Relaxed structures from a DFT study of F on C's site next to Ge on Si's site in SiC (P63mc)

They can include metastable forms and reference structures, such as a clean host or a free molecule. Learned potentials proposed many of the starting structures, and made any amorphous part.

A periodic cell (C199FGeSi199, net moment 1 μB), relaxed in r2SCAN:
400
Lattice="15.3894 0 0 -7.6947 13.3276 0 0 0 20.1543" pbc="T T T"
Si 9.237 0.003 0.001
Si 4.612 2.663 0
Si 7.689 2.668 0
Si 10.763 2.671 -0.001
Si 13.846 2.67 0.001
Si -0.002 5.326 0.001
Si 3.073 5.327 0.001
Si 6.151 5.334 0.001
Si 9.228 5.336 0
Si 12.309 5.328 0.001
Si -4.611 7.991 0.001
Si -1.537 7.993 0.001
Si 1.54 7.996 0
Si 4.618 8.004 0.001
Si 7.695 8.004 0.001
Si 0.004 10.662 0.001
Si 3.08 10.666 0
Si -1.531 13.326 0.002
Si 4.621 13.325 0.006
F -7.238 12.987 1.254
C 3.135 0.023 1.849
C 9.246 10.598 1.85
C 9.227 0.007 1.89
C 12.272 0.034 1.894
C 1.51 2.603 1.875
C 4.606 2.665 1.89
C 7.676 2.672 1.889
C 10.729 2.686 1.888
C 13.751 2.714 1.871
C -0.008 5.319 1.891
C 3.065 5.319 1.891
C 6.146 5.339 1.89
C 9.218 5.345 1.889
C 12.298 5.34 1.89
C -4.609 7.989 1.89
C -1.532 7.986 1.89
C 1.541 7.996 1.889
C 4.624 8.02 1.891
C 7.686 8.016 1.89
C -3.047 10.645 1.873
C 0.013 10.662 1.889
C 3.084 10.675 1.89
C 6.195 10.77 1.894
C -1.526 13.325 1.89
Si 3.065 1.768 2.515
Si 6.146 1.774 2.519
Si 9.209 1.785 2.52
Si 12.253 1.812 2.52
Si 1.514 4.403 2.519
Si 4.61 4.44 2.518
Si 7.683 4.45 2.519
Si -1.561 4.453 2.524
Si 10.755 4.459 2.519
Si -3.079 7.108 2.52
Si 0.003 7.099 2.52
Si 3.077 7.11 2.52
Si 6.156 7.118 2.519
Si 9.231 7.122 2.519
Si -4.589 9.773 2.526
Si -1.523 9.765 2.512
Si 1.547 9.774 2.52
Si 4.636 9.817 2.52
Si 7.697 9.801 2.518
Si -3.065 12.415 2.526
Si 0.002 12.44 2.52
Si 3.062 12.449 2.525
Ge -0.161 1.649 2.603
Si 6.106 12.571 2.622
Si -5.696 12.173 2.674
C 3.068 1.773 4.418
C 6.15 1.778 4.417
C 9.224 1.781 4.417
C 12.3 1.786 4.422
C -1.548 4.445 4.422
C 1.533 4.434 4.416
C 4.613 4.442 4.415
C 7.689 4.446 4.415
C 10.764 4.449 4.417
C -3.078 7.108 4.418
C 0.001 7.105 4.416
C 3.078 7.108 4.414
C 6.154 7.113 4.415
C 9.23 7.113 4.417
C -4.614 9.765 4.424
C -1.535 9.772 4.412
C 1.543 9.774 4.416
C 4.621 9.783 4.416
C 7.694 9.784 4.419
C -6.155 12.438 4.443
C -3.069 12.442 4.424
C 0.001 12.439 4.418
C 3.072 12.446 4.421
C -0.018 1.793 4.548
C 6.135 12.446 4.482
Si 6.16 0.003 5.044
Si 9.227 0.005 5.042
Si 4.611 2.665 5.038
Si 7.687 2.67 5.039
Si 10.76 2.674 5.044
Si -0.004 5.327 5.04
Si 3.073 5.329 5.035
Si 6.151 5.334 5.037
Si 9.226 5.336 5.039
Si 12.305 5.334 5.042
Si -1.538 7.996 5.037
Si 1.539 7.996 5.038
Si 4.616 8 5.035
Si 7.692 8.001 5.038
Si 10.773 7.992 5.044
Si -3.075 10.661 5.039
Si 0.001 10.662 5.037
Si 3.078 10.667 5.04
Si 3.093 0.007 5.064
Si 12.29 0.015 5.067
Si 15.38 0.004 5.08
Si 1.538 2.669 5.064
Si 13.829 2.68 5.078
Si 9.237 10.646 5.066
Si 6.153 10.662 5.057
C 3.08 0.002 6.944
C 6.157 0.003 6.934
C 9.231 0.004 6.932
C 12.303 0.008 6.948
C 1.544 2.669 6.95
C 4.614 2.667 6.93
C 7.69 2.668 6.929
C 10.765 2.67 6.934
C -0.002 5.33 6.93
C 3.075 5.331 6.927
C 6.152 5.333 6.927
C 9.229 5.334 6.929
C 12.307 5.332 6.933
C -1.539 7.996 6.928
C 1.538 7.997 6.927
C 4.615 7.999 6.926
C 7.692 7.999 6.929
C 10.771 7.994 6.934
C -3.076 10.661 6.93
C 0 10.663 6.928
C 3.078 10.665 6.929
C 6.155 10.661 6.942
C 9.233 10.658 6.945
C 13.835 2.672 6.958
C -7.692 13.32 6.96
Si 1.541 0.891 7.575
Si 4.621 0.892 7.565
Si 7.693 0.892 7.562
Si 10.765 0.895 7.569
Si 13.847 0.891 7.574
Si -0.003 3.556 7.568
Si 3.079 3.557 7.567
Si 6.153 3.557 7.558
Si 9.227 3.558 7.561
Si 12.301 3.559 7.574
Si -1.542 6.22 7.559
Si 1.537 6.22 7.558
Si 4.613 6.221 7.555
Si 7.691 6.221 7.558
Si 10.769 6.219 7.562
Si -3.078 8.884 7.559
Si -0.001 8.885 7.557
Si 3.076 8.886 7.558
Si 6.154 8.884 7.563
Si 9.233 8.88 7.566
Si -4.613 11.549 7.565
Si 7.694 11.546 7.577
Si -1.538 11.552 7.559
Si 1.537 11.553 7.559
Si 4.614 11.552 7.565
C 1.54 0.889 9.465
C 4.619 0.89 9.458
C 7.695 0.891 9.456
C 10.769 0.892 9.461
C 13.849 0.889 9.465
C -0.001 3.555 9.461
C 3.08 3.557 9.46
C 6.155 3.556 9.454
C 9.23 3.556 9.456
C 12.305 3.557 9.465
C -1.541 6.219 9.455
C 1.538 6.22 9.454
C 4.615 6.221 9.452
C 7.693 6.22 9.454
C 10.77 6.218 9.457
C -3.078 8.884 9.454
C 0 8.885 9.453
C 3.077 8.886 9.453
C 6.154 8.883 9.457
C 9.233 8.882 9.458
C -4.616 11.55 9.458
C 7.694 11.547 9.466
C -1.538 11.551 9.454
C 1.538 11.552 9.454
C 4.616 11.551 9.459
Si 0 -0.001 10.081
Si 3.08 0 10.079
Si 6.158 0.001 10.077
Si 9.232 0.001 10.08
Si 12.309 0.001 10.081
Si 1.54 2.668 10.08
Si 4.618 2.668 10.079
Si 7.693 2.667 10.078
Si 10.768 2.668 10.083
Si 13.847 2.668 10.081
Si -0.001 5.333 10.078
Si 3.078 5.333 10.077
Si 6.154 5.332 10.076
Si 9.231 5.332 10.078
Si 12.309 5.332 10.081
Si -4.617 7.994 10.077
Si -1.539 7.996 10.076
Si 1.538 7.997 10.076
Si 4.615 7.996 10.076
Si 7.693 7.995 10.078
Si -6.154 10.659 10.079
Si -3.075 10.661 10.075
Si 0 10.662 10.076
Si 3.076 10.663 10.077
Si 6.154 10.66 10.08
C 0 -0.001 11.967
C 3.081 -0.001 11.965
C 6.159 0 11.965
C 9.234 0 11.968
C 12.31 0 11.968
C -1.54 2.666 11.968
C 1.54 2.667 11.967
C 4.619 2.666 11.966
C 7.694 2.666 11.967
C 10.77 2.666 11.97
C -3.078 5.331 11.969
C -0.001 5.332 11.966
C 3.079 5.333 11.965
C 6.155 5.331 11.965
C 9.233 5.331 11.967
C -4.615 7.994 11.965
C -1.538 7.996 11.965
C 1.539 7.996 11.966
C 4.616 7.995 11.964
C 7.694 7.995 11.965
C -6.153 10.659 11.965
C -3.074 10.66 11.962
C 0.001 10.662 11.965
C 3.076 10.662 11.965
C 6.154 10.66 11.966
Si 0 1.778 12.592
Si 3.08 1.778 12.592
Si 6.157 1.777 12.596
Si 9.232 1.777 12.598
Si 12.31 1.778 12.597
Si -1.539 4.443 12.597
Si 1.54 4.446 12.593
Si 4.617 4.443 12.596
Si 7.694 4.443 12.597
Si 10.772 4.443 12.598
Si -3.076 7.107 12.596
Si 0.001 7.108 12.596
Si 3.078 7.108 12.596
Si 6.155 7.107 12.595
Si 9.234 7.107 12.595
Si -4.612 9.77 12.59
Si -1.536 9.772 12.595
Si 1.539 9.773 12.596
Si 4.613 9.771 12.591
Si 7.695 9.771 12.591
Si -6.153 12.438 12.59
Si -3.073 12.437 12.591
Si 0.002 12.438 12.596
Si 3.077 12.438 12.596
Si 6.154 12.438 12.592
C 0.001 1.778 14.485
C 3.081 1.777 14.484
C 6.157 1.776 14.49
C 9.233 1.776 14.493
C 12.311 1.777 14.492
C -1.538 4.442 14.492
C 1.54 4.448 14.484
C 4.617 4.443 14.491
C 7.694 4.443 14.492
C 10.772 4.443 14.493
C -3.074 7.106 14.49
C 0.002 7.107 14.492
C 3.078 7.108 14.492
C 6.155 7.107 14.491
C 9.234 7.107 14.49
C -4.608 9.768 14.481
C -1.534 9.771 14.49
C 1.54 9.772 14.491
C 4.612 9.769 14.483
C 7.696 9.771 14.483
C -6.151 12.436 14.482
C -3.069 12.434 14.482
C 0.004 12.437 14.491
C 3.079 12.438 14.492
C 6.155 12.437 14.484
Si 0.002 -0.001 15.094
Si 9.235 0 15.115
Si 12.312 -0.001 15.109
Si -1.538 2.665 15.109
Si 1.542 2.673 15.097
Si 4.618 2.666 15.111
Si 7.694 2.666 15.115
Si 10.771 2.666 15.114
Si -3.077 5.33 15.114
Si 0.001 5.331 15.113
Si 3.079 5.332 15.114
Si 6.155 5.331 15.116
Si 9.233 5.331 15.115
Si -4.613 7.993 15.11
Si -1.536 7.995 15.114
Si 1.54 7.996 15.116
Si 4.617 7.995 15.114
Si 7.694 7.995 15.111
Si -6.146 10.654 15.092
Si -3.072 10.659 15.109
Si 0.003 10.661 15.114
Si 3.078 10.66 15.113
Si 6.149 10.655 15.094
Si -4.606 13.323 15.094
Si -1.534 13.326 15.11
C 9.238 0 17.004
C 12.313 0 17.001
C -1.539 2.664 17.001
C 1.542 2.677 16.977
C 4.618 2.666 17
C 7.694 2.666 17.004
C 10.771 2.665 17.003
C -3.076 5.329 17.002
C 0.001 5.329 17.003
C 3.078 5.332 17.004
C 6.155 5.332 17.005
C 9.232 5.332 17.004
C -4.611 7.991 16.997
C -1.536 7.994 17.003
C 1.54 7.996 17.005
C 4.617 7.996 17.005
C 7.694 7.996 17.001
C -6.14 10.647 16.971
C -3.071 10.658 16.998
C 0.004 10.661 17.003
C 3.079 10.662 17.003
C 6.144 10.652 16.973
C -7.686 13.322 16.985
C -4.598 13.322 16.975
C -1.531 13.326 16.997
Si 1.572 0.902 17.566
Si 4.629 0.888 17.624
Si 7.698 0.889 17.634
Si 10.774 0.89 17.635
Si 13.85 0.889 17.612
Si 0.001 3.553 17.629
Si 3.079 3.555 17.631
Si 6.155 3.555 17.635
Si 9.231 3.556 17.634
Si 12.308 3.554 17.632
Si -1.538 6.217 17.635
Si 1.539 6.218 17.636
Si 4.616 6.22 17.637
Si 7.693 6.22 17.636
Si 10.774 6.216 17.634
Si -3.075 8.88 17.632
Si 0.002 8.884 17.636
Si 3.078 8.885 17.636
Si 6.155 8.885 17.632
Si 9.24 8.874 17.623
Si -4.61 11.546 17.617
Si 4.618 11.549 17.627
Si 7.698 11.511 17.557
Si -1.534 11.55 17.632
Si 1.541 11.551 17.635
C 1.582 0.901 19.435
C 7.703 11.497 19.418
C 4.632 0.889 19.517
C 7.7 0.891 19.529
C 10.782 0.892 19.532
C 13.879 0.872 19.537
C -0.003 3.547 19.527
C 3.071 3.549 19.529
C 12.307 3.549 19.523
C 6.15 3.557 19.531
C 9.227 3.558 19.529
C -1.539 6.215 19.53
C 1.536 6.217 19.532
C 4.612 6.223 19.534
C 7.689 6.225 19.531
C 10.772 6.215 19.528
C -3.075 8.879 19.525
C 0.002 8.884 19.531
C 3.078 8.889 19.532
C 6.156 8.898 19.535
C 9.241 8.871 19.516
C -4.61 11.546 19.516
C -1.532 11.551 19.525
C 1.543 11.553 19.531
C 4.62 11.556 19.526
Si -7.623 13.278 19.832
Si 3.098 0.001 20.123
Si 1.53 2.649 20.144
Si 9.242 10.642 20.121
Si -3.065 10.654 20.148
Si 6.166 10.685 20.145
